1. SrSiN₂ (space group No. 122): DFT (LDA) electron effective mass m* 1.03 m0
2. Na2HfO3 (space group C2/c): DFT (PBEsol) electron effective mass m* 0.50 m0
3. SnPtSe4 (space group Imma): DFT (PBEsol) (remark: doubtful: the gap is so narrow that the bands may be inverted) electron effective mass m* 0.34 m0
4. Li2Ag2TiS4 (space group I-42m): r2SCAN+D3(BJ) (remark: doubtful) electron effective mass m* 0.87 m0
5. InPS2Se2 (space group P1): DFT (LDA) (remark: doubtful) electron effective mass m* 1.30 m0
6. Lu₂YBiO₆ (space group No. 146): AK13 electron effective mass m* 1.74 m0
7. Ba₃SrHf₂Se₆S₂ (space group No. 5): DFT (PBEsol) electron effective mass m* 1.10 m0
8. GaAsSiTe (space group No. 156): HSE06+D3(BJ) electron effective mass m* 0.30 m0
9. Zn3TaVO8 (space group Cmc21): LDA+U (remark: doubtful) electron effective mass m* 4.38 m0
10. BeCaSnSiP₄ (space group No. 82): GLLB-SC electron effective mass m* 0.34 m0
11. CsKIn₂O₂ (space group No. 8): DFT (PBEsol) electron effective mass m* 0.44 m0
12. SrY2O4 (space group Fd-3m): DFT (LDA) electron effective mass m* 0.43 m0
13. Ba₂CaS₃ (space group No. 71): GLLB-SC (remark: doubtful) electron effective mass m* 0.47 m0
14. KRhTe2 (space group R-3m): BEEF-vdW electron effective mass m* 0.23 m0
15. Lu₂Ga₂SiGe₃O₁₄ (space group No. 12): AM05 electron effective mass m* 0.31 m0
16. SrTe₂O₆ (space group No. 146): r2SCAN+D3(BJ) electron effective mass m* 1.52 m0
17. Y₄GaN₅ (space group No. 71): DFT (PBEsol) electron effective mass m* 0.25 m0
18. NaAgCaPbCl₆ (space group No. 146): DFT (r2SCAN) electron effective mass m* 1.27 m0
19. LiAgSe (space group No. 67): DFT (r2SCAN) (remark: doubtful) electron effective mass m* 0.32 m0
20. Li₃Lu₂ScPt₃Sn₃ (space group No. 44): r2SCAN+SOC (remark: doubtful) electron effective mass m* 1.24 m0
21. K2RhO2F (space group P-3m1): DFT (LDA) electron effective mass m* 3.52 m0
22. Rb₂KInI₂Br₂ (space group No. 10): DFT (LDA) (remark: doubtful) electron effective mass m* 0.50 m0
23. Ba3OS2 (space group P-3m1): DFT (r2SCAN) electron effective mass m* 0.47 m0
24. Cd4S2SeTe (space group I-42m): DFT (PBEsol) electron effective mass m* 0.07 m0
25. HfPt₃S₈ (space group No. 164): r2SCAN+D3(BJ) electron effective mass m* 0.60 m0
26. CsSrCO₃F (space group No. 187): DFT (r2SCAN) electron effective mass m* 0.53 m0
27. Sr₂Ca₂Mg₂P₂BiSb (space group No. 8): DFT (LDA) electron effective mass m* 0.28 m0
28. K₂GaAlO₄ (space group No. 10): DFT (LDA) electron effective mass m* 0.37 m0
29. Mg₂Ge₂PN₃ (space group No. 5): DFT (r2SCAN) electron effective mass m* 0.25 m0
30. Sr₂CdO₃ (space group No. 139): EV93 electron effective mass m* 0.38 m0
31. Na₂InPS₄ (space group No. 121): SG4 (remark: doubtful) electron effective mass m* 0.55 m0
32. TiSn₃S₄Se₄ (space group No. 156): HSE06+D3(BJ) electron effective mass m* 0.59 m0